- LaRh2Sb2 in P4/nmm: r2SCAN meta-GGA largest spin moment within a sphere 0.40 μB
- In3CuAs2Se2 in No. 115: r2SCAN+rVV10 electrons per atom (filled shells, Cu 3d) 9.8, band centre from the Fermi level (filled shells, Cu 3d) -1.60 eV, electrons per atom (filled shells, In 5s) 1.0, band centre from the Fermi level (filled shells, In 5s) -6.38 eV, electrons per atom (filled shells, In 5p) 1.6, electrons per atom (filled shells, As 4s) 1.5
- Cs2SrPuO6 in Fm-3m: r2SCAN shifted to the HSE06 gap refractive index at long wavelengths 2.04, electronic permittivity 4.16, refractive index at 589 nm 2.14, onset of direct absorption at 1 per μm 2.77 eV, calculated onset above band gap 0.30 eV, onset of direct absorption at 10 per μm 3.58 eV
- SnPaAc2N5 in No. 36: r2SCAN meta-GGA calculated band gap 1.59 eV
- Rh3Mg3Si8 in No. 216: r2SCAN meta-GGA electrons outside the atoms per formula unit 0.24
- InMgYGe2 in No. 156: r2SCAN meta-GGA mean Bader basin volume (Y) 16.9 Å³, mean Bader basin volume (Mg) 6.9 Å³, mean Bader basin volume (In) 25.5 Å³, mean Bader basin volume (Ge) 33.8 Å³
- IrNiCr in No. 11: r2SCAN meta-GGA net moment 0.00 μB/atom
- NbTa2B4 in No. 71: r2SCAN meta-GGA volume 10.4 Å³/atom
- Bi4Rh6Ba in No. 187: r2SCAN meta-GGA states at the Fermi level 0.51 per eV per atom
- TaNi6Cu5 in P2/m: r2SCAN meta-GGA unscreened plasma energy of free electrons 3.71 eV, least unscreened plasma energy over polarisations 2.97 eV, lowest plasmon 11.95 eV, plasmonic quality −ε1/ε2 at 633 nm 0.46, sunlight absorbed by an opaque piece 34 %, daylight through a 10 nm film 20 %
- AuPtZr4 in No. 124: r2SCAN meta-GGA (remark: metallic, and in good metals electrons carry most of the heat) bulk over shear modulus 5.61, longitudinal sound speed 4.08 km/s, transverse sound speed 1.55 km/s, mean sound speed 1.75 km/s, Debye temperature 190 K, minimum lattice thermal conductivity 0.53 W/(m K)
- Sn4AgRh2 in No. 166: r2SCAN meta-GGA states at the Fermi level 0.38 per eV per atom